compound & space group & functional & remark & AlAs–AlSb mixing energy (Fm$\bar{3}$m endmembers as reference) [meV/atom] \\
\hline
ordered AlSb$_{0.75}$As$_{0.25}$ & Pm$\bar{3}$m, No. 221 & OFR2 & doubtful: the cell and its end members may not have kept one structure & 45.42 \\